Computed values

With DFT-r2SCAN, we obtain for InAl2N3 (I-4m2, #119) ([110] axis strained uniaxially by -1.5%) a mean transverse strain ε_trans of 0.549 %.
Calculations on η-Ti3N2 (R-3m, #166) with DFT (LDA) yield a cell volume per atom of 11 Å^3/atom.
Calculations on Y2HfNbSi2 (P-4m2) with DFT-PBEsol yield a K0 of 103 GPa.
Calculations on Sr4O3F2 (C2/m) with DFT-r2SCAN yield an E_form of -3.3 eV atom⁻¹.